Calculated properties

Within LDA, the Nb-Mo-Ir-Pt compound Nb2Mo4IrPt (space group Pm) (+1.6% uniaxial strain along [010]) is found to have a near-Fermi-level density of states (DOS, window half-width ≈ 0.2 eV) of 1.150 states/eV per atom, a strain-induced change in total energy of 5.234 meV per atom and a σ_uniaxial (tensile > 0) of 6.680 GPa. A sheet of SnCdSeTe was studied in WC, where its near-Fermi-level density of states (DOS, window half-width ≈ 0.2 eV) equals 0.236 states/eV per atom. Within SCAN, α-Sr2VO4 (space group I4/mmm) is found to have a near-Fermi-level density of states (DOS, window half-width ≈ 0.2 eV) of 0.283 states/eV per atom, a spin polarisation of the electronic states near the Fermi level of 97.53 % and a maximum spin magnetic moment on a single atom of 0.990 μB. R8 Ge (+3% biaxial strain in the (0001) plane) was studied in PBEsol, where its near-Fermi-level density of states (DOS, window half-width ≈ 0.2 eV) equals 0.169 states/eV per atom. Within r2SCAN+rVV10, Li2BiVO6 (lithium bismuth vanadium oxide) (space group P4/m) (at 6 GPa) (remark: doubtful) is found to have a near-Fermi-level density of states (DOS, window half-width ≈ 0.2 eV) of 0.082 states/eV per atom. L12 PtNi3 was studied in PBEsol, where its near-Fermi-level density of states (DOS, window half-width ≈ 0.2 eV) equals 1.605 states/eV per atom, its mean Fermi speed equals 2.584 10⁵ m/s, its spin polarisation of the electronic states near the Fermi level equals -62.39 %, its G_VRH equals 104.0 GPa, its Hill-averaged Young's modulus equals 272.3 GPa and its C11 equals 323.6 GPa. Mn2RuNbO6 (manganese ruthenium niobium oxide) (space group R3) was studied in r2SCAN+rVV10 (remark: not the ground state; doubtful), where its near-Fermi-level density of states (DOS, window half-width ≈ 0.2 eV) equals 0.324 states/eV per atom, its spin polarisation of the electronic states near the Fermi level equals 100 % and its maximum spin magnetic moment on a single atom equals 4.415 μB. Within LDA, PtNiTe2 (platinum nickel telluride) (space group P-3m1) (+0.75% uniaxial strain along [1-100]) is found to have a near-Fermi-level density of states (DOS, window half-width ≈ 0.2 eV) of 0.644 states/eV per atom. LaPt3B (lanthanum platinum boride) (space group P6/mmm) (+0.8% biaxial strain in the (0001) plane) was studied in PBE, where its near-Fermi-level density of states (DOS, window half-width ≈ 0.2 eV) equals 0.424 states/eV per atom, its strain-induced change in total energy equals 2.253 meV per atom and its mean in-plane stress σ∥ (positive = tensile) equals 1.954 GPa. MnTe (manganese telluride) (space group P6_3/mmc) (+3% biaxial strain in the (11-20) plane) was studied in PBEsol (remark: doubtful), where its near-Fermi-level density of states (DOS, window half-width ≈ 0.2 eV) equals 0.295 states/eV per atom. WNbP2Cl2 (space group P-6m2) was studied in LDA, where its near-Fermi-level density of states (DOS, window half-width ≈ 0.2 eV) equals 0.561 states/eV per atom. the Ag-Cd-Sn compound Ag3Cd3Sn2 (space group Pmm2) was studied in PBE+D3, where its near-Fermi-level density of states (DOS, window half-width ≈ 0.2 eV) equals 0.311 states/eV per atom. Within PBEsol, KHgI3 (potassium mercury iodide) (space group Pm-3m) is found to have a near-Fermi-level density of states (DOS, window half-width ≈ 0.2 eV) of 0.250 states/eV per atom. TiPdSi2 (titanium palladium silicide) (space group P2_1/m) (at 9 GPa) was studied in optB88-vdW, where its near-Fermi-level density of states (DOS, window half-width ≈ 0.2 eV) equals 0.333 states/eV per atom. Within LAK, VMoS5 (vanadium molybdenum sulfide) (space group I4mm) is found to have a near-Fermi-level density of states (DOS, window half-width ≈ 0.2 eV) of 0.641 states/eV per atom. Within PBE, Sr2SnNbO6 (strontium tin niobium oxide) (space group P4/mmm) is found to have a near-Fermi-level density of states (DOS, window half-width ≈ 0.2 eV) of 0.286 states/eV per atom, a G_VRH of 72.31 GPa, a Hill-averaged Young's modulus of 165.5 GPa, a C11 of 207.2 GPa, a C12 of -9.91 GPa and a C13 of 22.59 GPa.